Computed values

DFT-PBEsol gives the neutral hydrogen interstitial (H_i) in LiN3Si2 (space group Cmc21) (supercell size: 36 atoms, reference: pure elements) a formation energy of 2.86 eV.
DFT (LDA) gives neutral lithium on the gallium site (Li_Ga) in α-GaLiO2 (supercell size: 28 atoms, reference: pure elements) a formation energy of 4.08 eV.
DFT-PBE predicts that a neutral selenium vacancy defect (Vac_Se) in Nb2S2SeTe (space group P3m1) (supercell size: 24 atoms, reference: pure elements) (remark: doubtful: it includes the strain energy of another functional's geometry) has a formation energy of 2.07 eV.
DFT-PBE predicts that neutral lead on the tellurium site (Pb_Te) in CdPbTe2 (space group R-3m) (supercell size: 28 atoms, reference: pure elements) (remark: doubtful: it includes the strain energy of another functional's geometry) has a formation energy of 1.57 eV.
PET-OMAD-S (machine-learned potential) gives a neutral selenium vacancy defect (Vac_Se) in ordered SnS1.25Se0.75 (space group R3m) (supercell size: 24 atoms, reference: pure elements) a formation energy of 1.44 eV.
PET-OMat-S+D3(BJ) (machine-learned potential) gives a neutral gallium vacancy defect (Vac_Ga) (site 1 of 5) in ordered In0.375Ga0.625N (space group P3m1) (supercell size: 48 atoms, reference: pure elements) a formation energy of 6.94 eV.
r2SCAN+rVV10 gives a neutral sulfur vacancy defect (Vac_S) (site 2 of 4) in Mo2ReS8Ta (space group Pmm2) (supercell size: 24 atoms, reference: pure elements) a formation energy of 3.37 eV.
LAK predicts that a neutral W vacancy in scheelite SrWO4 (space group I41/a) (24-atom cell, from the pure elements) (remark: doubtful: it includes the strain energy of another functional's geometry) has a formation energy of 17.64 eV.